Computed values

Formula	Symmetry	Case	Theory	Remark	Result
amorphous-phase Ni3Al	-	melt-quenched, ferromagnetic initial moments	DFT-PBEsol	a learned potential made the glass	density 7.47 g cm⁻³; volume change from the Pm-3m crystal with as many atoms (uncertain by 0.5 points or more) 4.0 %
hydroxylated m-HfO2(001) slab with 7.6 bridge-bonded OH per nm² of surface	-	surface Hf atom (bonded to 6 O, and to N of the adsorbate; 1.1 Å below the adsorbate-free surface's top heavy atom; one of 2 alike) beside the adsorbed product of the step O-H* + Ta(NMe2)5 → O-Ta(NMe2)4* + HNMe2, adsorbate coverage of 0.95 per nm²	PBEsol ΔSCF on r²SCAN+rVV10 geometries	its lab check passed, but had no case like this; the product may have lower forms; less sure for a transition metal in a compound	XPS chemical shift of Hf 4f7/2 from the substrate component -0.22 eV
reaction in water in which the ClO⁻ anion oxidizes the Si–H bond of SiH3-H	-	stepwise oxidative pathway, 1 M etchant, 3 added explicit waters	B3LYP-D4/C-PCM	this method missed its lab check; only the oxidant's O transfer was searched, and its Cl transfer may be much faster	Gibbs free energy increase at 25 °C between the two points that define the ωB97M-V barrier 83.2 kJ mol⁻¹
bare C54-TiSi2(001)	-	intact adsorbed CH3F, coverage 0.64 per nm²	r²SCAN on r²SCAN+rVV10 geometries	the thin slab distorts; the surface is metastable, as it has a lower form	work function after adsorption 3.27 eV
amorphous In-Zn oxide (In:Zn = 1:1)	-	In atom (with a share of the trapped electrons; neighbours O at 2.08, 2.12, 2.47 and 2.56 Å; nearest metal Zn at 2.54 Å; 1.86 Å from the defect) at an O vacancy holding one H (charge -1; as H on metal; the missing O was bonded to 1 In and 2 Zn; nearest metals Zn at 1.7 Å, In at 1.9 Å, Zn at 2.0 Å, Zn at 3.1 Å and Zn at 3.4 Å)	r²SCAN ΔSCF	not checked against measurements; a learned potential made the glass; it may ionize in a larger cell; metals trap two of the electrons, and in HSE06 such forms are almost never as stable as charge +1; without the cell's charged background, about 0.2 eV higher per unit of positive charge	ΔEB(In 3d) with respect to the pristine-film In average -0.68 eV
Si0.5Ge0.5(001) slab with 2×1 reconstruction and H passivation of the remaining surface sites	-	band of the symmetric Ge-H stretch of GeH3 bonded to Si (2 modes per cell) at the reacting site after the step Ge2H6(g) → GeH3* + GeH3* (at the two atoms of one dimer (bare Si and bare Si)), cell area 2.5 nm²	DFT-PBEsol	the product may have lower forms	intensity-weighted centroid of the harmonic frequencies 2056 cm⁻¹
(111) surface of TiN with a full NH overlayer where the next nitrogen layer would lie	-	Si atom (in SiH2; bonded to 2 H, and to 2 N of the surface) of reacted SiH2I2 (split into SiH2 (on N) and 2 × I (with no bond to the surface)), adsorbate coverage of 1.08 per nm²	r²SCAN ΔSCF on r²SCAN+rVV10 geometries	not checked against measurements; an idealized termination; other products may be lower	vacuum-referenced Si 2p3/2 binding-energy shift (work function of the adsorbate-free surface added) vs. gas-phase SiH2I2 (Si bonded to 2 H and 2 I) -4.70 eV; Si 2p3/2 initial-state CLS (vs. Si bonded to 2 H and 2 I in gas-phase SiH2I2, adsorbate-free surface work function added) -2.97 eV; final-state (screening) part of the Si 2p3/2 shift (relative to Si bonded to 2 H and 2 I in gaseous SiH2I2, after adding the adsorbate-free surface's work function) -1.73 eV
Zr2Al2O7 in the amorphous state	-	reaction Al-O + H2 → Al-H + H-O of one molecule with one Al-O bond, at one 1.81 Å bond picked for a low product, with the attacked Al bonded to 5 O, and the leaving O to 2 Al and 1 Zr at angles of 104° and 136° to the bond, at the transition state	r²SCAN+rVV10	a learned potential made the glass; the attacked bond doesn't fully break	Bader charge on the attacked Al atom 2.48 e; Bader effective charge of the departing O atom -1.40 e; net Bader charge on the reacting molecule's attacking H -0.51 e; Bader effective charge of the H atom that undergoes transfer 0.36 e
gas-phase dissociation SnMe3(O2CH) → SnMe3 + O2CH	-	-	CCSD(T)//ωB97X-D3(BJ)	not checked against measurements	bond cleavage energy at 0 K 4.45 eV
amorphous mixed oxide of indium, gallium and zinc in the atomic proportions 1:1:2	-	Ga atom (bonded to 4 O; 3.51 Å from the defect) at an O vacancy (charge +2; the missing O was bonded to 1 Ga and 3 Zn; nearest metals Zn at 2.1 Å, Zn at 2.3 Å, Ga at 2.9 Å, Zn at 2.9 Å and Zn at 3.4 Å)	HSE06 on r²SCAN geometries	such values missed their lab check; a learned potential made the glass	C_Q (e²qQ/h) of ⁷¹Ga 8.4 MHz
missing indium atom near the interface of In0.5Ga0.5As coherently grown on InP(001)	-	8.1 Å into the In0.5Ga0.5As from interface 1, at a site bonded to 4 As, Fermi level at the VBM of In0.5Ga0.5As, against tetragonal In	DFT-HSE06	one site in one model; the defect moves or rebonds away from this site; not converged with the cell's size; a hybrid's energy for a metal is a doubtful reference; not checked against measurements	ΔHf (q = +1) 2.85 eV
Si–Br bond-breaking reaction of Si(SiH3)3–Br, a cluster model for Si following halogen-based etching, with HF2⁻(aq)	-	with 2 extra explicit water molecules and 1 M etchant, via an associative route	PBE0-D3(BJ)/SMD//B3LYP-D4	this method missed its lab check; no saddle was found, so a constrained structure stands in for it	Gibbs free energy change at 25 °C from the separated reactants to transition state 1 (Si-F bond-forming step) 33.7 kJ mol⁻¹; relative free energy of TS2 at 25 °C (Si-Br cleavage, separated reactants taken as zero) -7.6 kJ mol⁻¹
aluminum nitride (AlN)	-	Ta(Al) center, charge -1, spin 3/2, about Cs symmetry, nucleus: Ta with 5 N at 2.08 to 2.79 Å, part of the defect and with the most spin	DFT-HSE06	transition-metal guests' couplings missed their lab check; sensitive to the k-mesh; much of the isotropic part may be the PAW potential's error; the PAW potential made test molecules' isotropic parts too large; rough, as it's sensitive to the k-mesh; the orbital term is left out, and may be large; the isotropic part lacks core polarization; in a test radical the isotropic part was over 25% off the all-electron value	principal ¹⁸¹Ta HFCC (lowest in magnitude) -18.6 MHz; intermediate-magnitude principal value of the ¹⁸¹Ta hyperfine coupling tensor -97.1 MHz; ¹⁸¹Ta A-tensor principal component with the largest absolute value -110 MHz
N-modified Mo(100) (10.1 N nm⁻² added to the bare surface)	-	recoil ejection of N from the surface, N recoil perpendicular to and away from the surface, outermost site, 5 N–Mo surface bonds, cell area 0.79 nm², 0 K	DFT-r2SCAN	-	mean nitrogen-molybdenum bond length to the surface before the kick 2.21 angstrom; net Bader charge of the kicked nitrogen atom prior to recoil -1.32 e; mean Bader charge ⟨q_Mo⟩ of its bonding partners before the recoil 0.85 e
bare alpha-Al2O3 (0001)	-	surface Al atom (bonded to 3 O, and to Cl of the adsorbate; 0.3 Å above the adsorbate-free surface's top heavy atom; one of 3 alike) beside intact adsorbed NbCl5, adsorbate coverage of 0.73 per nm²	HSE06 ΔSCF on r²SCAN+rVV10 geometries	its lab check passed, but had no case like this; at best metastable, as a reacted form is lower	XPS chemical shift of Al 2p3/2 from the substrate component 0.27 eV
gallium(III) nitride (GaN)	-	Cd(Ga) center, charge 0, spin 1/2, about Cs symmetry, nucleus: Ga with 4 N at 1.92 to 1.96 Å, 5.17 Å from the atom with the most spin, mean of 2 alike	r²SCAN on HSE06 geometries	-	CQ(⁶⁹Ga) -7.16 MHz; net unpaired spin inside the atomic Voronoi polyhedron 0.002 electrons
4H-silicon carbide	-	Nb(Si) center, 4H, Si(k) site, charge state -1, 2 unpaired electrons, free-carrier scattering neglected, defect concentration 1 × 10²⁰ cm⁻³	r²SCAN + T-matrix and Boltzmann transport	this method missed its lab check on dopants that give free carriers; the defect's scattering is probably a little low; leaves out scattering by the defect's spin or reorientation; rough, as its electronic state depends on the k-points	mean phonon-defect scattering rate τ⁻¹ at 2 THz from the force-constant perturbation VK alone 0.24 ns⁻¹; mean phonon-defect scattering rate τ⁻¹ at 3 THz from the force-constant perturbation VK alone 1.3 ns⁻¹; mean phonon-defect scattering rate τ⁻¹ at 4 THz from the force-constant perturbation VK alone 5.5 ns⁻¹; mean phonon-defect scattering rate τ⁻¹ at 6 THz from the force-constant perturbation VK alone 130 ns⁻¹; mean phonon-defect scattering rate τ⁻¹ at 8 THz from the force-constant perturbation VK alone 130 ns⁻¹; mean phonon-defect scattering rate τ⁻¹ at 12 THz from the force-constant perturbation VK alone 68 ns⁻¹
a-InZnO (In:Zn = 2:1)	-	O atom (bonded to 3 In and 1 Zn; 1.74 Å from the defect) at interstitial H (charge -1; as a hydroxyl; nearest metals In at 2.4 Å, In at 2.5 Å, In at 2.6 Å, Zn at 2.6 Å and In at 2.9 Å)	DFT-r2SCAN	not checked against measurements; a learned potential made the glass; the structure isn't a minimum in HSE06; it may ionize in a larger cell; metals trap two of the electrons, and in HSE06 such forms are almost never as stable as charge +1; includes a lasting rearrangement of the glass; without the cell's charged background, about 0.2 eV higher per unit of positive charge; with the core hole its sign may differ	O 1s XPS binding energy shift (initial-state approximation) referenced to the mean of all O sites in the defect-free film 0.07 eV; change in the atom's initial-state O 1s binding energy on introducing the defect 0.24 eV
β-Si3N4(0001) termination carrying 6.0 NH2 + 6.0 NH per nm²	-	N atom (in a molecule with no bond to the surface; bonded to 2 C and Ta; N-C 1.45 Å, N-Ta 2.04 Å; one of 4 alike) of intact adsorbed Ta(NMe2)5, adsorbate coverage of 0.67 per nm²	r²SCAN+rVV10	-	height along the surface normal, measured from the adsorbate-free slab's topmost heavy atom 3.5 angstrom
formation of Ta(NH2)I2* and HI* from Ta(NH2)I3* and H* on the nitrogen-terminated (10-11) facet of ε-TaN	-	-	optB88-vdW//rev-vdW-DF2	the same calculation in rev-vdW-DF2 missed its lab check; the path's real top is probably higher; only an estimate, as no saddle converged	activation barrier with respect to the separately adsorbed reactants 2.11 eV
amorphous mixed oxide of indium, gallium and zinc in the atomic proportions 2:3:1	-	In atom (with a share of the trapped electrons; neighbours O at 2.12, 2.25, 2.26 and 2.37 Å; nearest metal Ga at 2.51 Å; 3.59 Å from the defect) at interstitial H (charge -1; as a hydroxyl; nearest metals Zn at 2.3 Å, Zn at 2.4 Å, In at 2.6 Å, Ga at 2.6 Å and Ga at 2.7 Å)	HSE06 on r²SCAN geometries	such values missed their lab check, which had only other elements; a learned potential made the glass; metals trap two of the electrons, and in HSE06 such forms are almost never as stable as charge +1; includes a lasting rearrangement of the glass	¹¹⁵In NQCC (C_Q) -532 MHz; asymmetry parameter η of the electric field gradient tensor 0.67
InGaZnO4 in the amorphous state	-	Zn atom (bonded to 4 O; 3.48 Å from the defect) at interstitial H (charge +1; as a hydroxyl; nearest metals Ga at 2.5 Å, Ga at 2.5 Å, In at 2.8 Å, In at 2.8 Å and Ga at 3.2 Å)	LAK on r²SCAN geometries	such values missed their lab check; a learned potential made the glass; includes a lasting rearrangement of the glass	C_Q (e²qQ/h) of ⁶⁷Zn 16.6 MHz
gaseous Mg(OiPr)2	-	name: diisopropoxomagnesium	G0W0@ωB97X-D3(BJ)//ωB97X-D3(BJ)	-	electron binding energy of occupied level 1, numbered downward from the highest with degenerate levels taken together 9.7 eV
HZO (HfZrO4)	Pc, No. 7	nearest-neighbor C(O)–V(O) pair, polar ortho. phase, Hf and Zr (001) planes stacked alternately, O site of coordination number 3, net charge +2, C1 defect symmetry	HSE06 at r²SCAN's lattice	-	C-O bond distance at the defect site 1.541 angstrom